monoclinic CdSe3Zn2 (010) (space group Cc), 6.1 Å film / MACE-MPA-0+D3(BJ) (machine-learned potential) / surface energy 0.52 J/m2
tetragonal Pb3SeTe2 (110) (space group P4/nmm), 9.6 Å film / PET-OMAD-S (machine-learned potential) / surface energy 0.24 J/m2
InGa2Al2P5 (space group Cm), (010) surface, 5.9 Å film / HISS (remark: doubtful: it includes the strain energy of another functional's geometry) / surface energy 1.01 J/m2
hexagonal PtSc6Te2 (10-10) (space group P-62m), 13.4 Å film / HSE12 (remark: doubtful: it includes the strain energy of another functional's geometry) / surface energy 0.81 J/m2
trigonal AgCu3Ti2 (11-20) (space group P3m1), 6.7 Å film / DFT (PBEsol) / surface energy 1.58 J/m2
MgScS2 (space group R-3m), (11-20) surface, 5.4 Å film / mBEEF (remark: doubtful: it includes the strain energy of another functional's geometry) / surface energy 0.99 J/m2
Al4PAs2Sb (space group I-42m), (100) surface, 14.4 Å film / DFT (r2SCAN) / surface energy 1.19 J/m2
Cd5S3SeTe (space group Imm2), (100) surface, 6.4 Å film / MACE-MPA-0+D3(BJ) (machine-learned potential) / surface energy 0.49 J/m2
hexagonal Ga5IrZr3 (10-10) (space group P-62m), 23.0 Å film / HISS (remark: doubtful: it includes the strain energy of another functional's geometry) / surface energy 1.61 J/m2
monoclinic Al3O6Y (001) (space group C2/c), 10.2 Å film / MACE-MPA-0+D3(BJ) (machine-learned potential) / surface energy 1.65 J/m2
RbCaSb (space group P4/nmm), (100) surface, 8.0 Å film / vdW-DF3-opt2 (remark: doubtful: it includes the strain energy of another functional's geometry) / surface energy 0.52 J/m2
Pd2Au3In2 (space group C2/m), (001) surface, 13.2 Å film / MACE-MPA-0 (machine-learned potential) / surface energy 0.81 J/m2
tetragonal AlCo2Mo (110) (space group P4/mmm), 3.8 Å film / PET-OMat-S (machine-learned potential) / surface energy 2.40 J/m2
rhombohedral Br2Li4NNa (11-20) (space group R-3m), 7.6 Å film / MACE-MPA-0 (machine-learned potential) / surface energy 0.29 J/m2
orthorhombic MoNb2W2 (110) (space group Fmm2), 5.2 Å film / AM05 (remark: doubtful: it includes the strain energy of another functional's geometry) / surface energy 3.39 J/m2
tetragonal Au2BaGaSi (100) (space group P4/nmm), 4.5 Å film / DFT (PBEsol) / surface energy 0.76 J/m2
tetragonal HgS3Sn2 (001) (space group I4/mmm), 17.7 Å film / r2SCAN+SOC (remark: doubtful: it includes the strain energy of another functional's geometry) / surface energy 0.22 J/m2
hexagonal GaNiPtSc (11-20) (space group P-6m2), 8.3 Å film / DFT (r2SCAN) / surface energy 1.64 J/m2
tetragonal Ag2InY3 (110) (space group P4/mmm), 5.1 Å film / hybrid DFT (HSE06) (remark: doubtful: it includes the strain energy of another functional's geometry) / surface energy 1.04 J/m2
monoclinic ordered InP0.8Sb0.2 (010) (space group Cm), 6.4 Å film / hybrid DFT (HSE06) / surface energy 0.63 J/m2
Sc4IrNi2 (space group R-3m), (0001) surface, 21.5 Å film / hybrid DFT (HSE06) (remark: doubtful: it includes the strain energy of another functional's geometry) / surface energy 1.00 J/m2
hexagonal PdPt (11-20) (space group P-6m2), 12.2 Å film / DFT-LDA (remark: doubtful: it includes the strain energy of another functional's geometry) / surface energy 2.30 J/m2
monoclinic Cu2S3SeSiZn (010) (space group Cm), 14.8 Å film / r2SCAN+D3(BJ) (remark: doubtful: it includes the strain energy of another functional's geometry) / surface energy 0.79 J/m2
tetragonal PtRhScY (110) (space group P4mm), 4.7 Å film / DFT (r2SCAN) / surface energy 1.25 J/m2
Ca2Cu3Ga (space group P63/mmc), (10-10) surface, 9.2 Å film / HISS (remark: doubtful: it includes the strain energy of another functional's geometry) / surface energy 0.69 J/m2
cubic Ga2NTi3 (001) (space group P4132), 6.8 Å film / r2SCAN+rVV10 (remark: doubtful: it includes the strain energy of another functional's geometry) / surface energy 2.40 J/m2
orthorhombic AsRu5Ta2 (100) (space group Pbam), 8.1 Å film / DFT (r2SCAN) / surface energy 2.73 J/m2
Fe6Nb7 μ phase (10-11), 4.2 Å film / DFT (r2SCAN) / surface energy 2.67 J/m2
PdTe (space group R3m), (11-20) surface, 11.0 Å film / DFT (r2SCAN) / surface energy 0.45 J/m2
orthorhombic AlCe (110) (space group Cmcm), 8.6 Å film / CHGNet 0.3.0 (machine-learned potential) / surface energy 0.71 J/m2
tetragonal AuPd2Y2 (100) (space group P4/mbm), 14.8 Å film / hybrid DFT (HSE06) (remark: doubtful: it includes the strain energy of another functional's geometry) / surface energy 1.23 J/m2
hexagonal C2GaNb4P (11-20) (space group P-6m2), 8.0 Å film / DFT (r2SCAN) / surface energy 2.56 J/m2